First-principles data

| Formula | Space group | Theory | net spin moment [Bohr magnetons per atom] |
|---|---|---|---|
| tetragonal InBe15Si16As32 | I-4 | r²SCANh | 0.0 |